Computed values

[r²SCAN] amorphous InGaZnO4 quenched at 270 K/ps, Ga atom (bonded to 4 O; 3.24 Å from the defect) at an O vacancy (charge 0; the missing O was bonded to 2 In and 1 Zn; nearest metals Zn at 1.7 Å, In at 1.8 Å, In at 2.3 Å, Ga at 3.2 Å and Ga at 3.2 Å) (remark: such values missed their lab check; a learned potential made the glass): nuclear quadrupole coupling constant C_Q of ⁷¹Ga = 21.7 MHz, quadrupolar asymmetry = 0.82
[HSE06 on r2SCAN geometries] amorphous Ga2O3, Ga atom (bonded to 4 O at 1.80 to 1.88 Å), defect-free, quenched sample 1 (remark: such values missed their lab check; a learned potential made the glass): nuclear quadrupole coupling constant C_Q of ⁷¹Ga = 16.6 MHz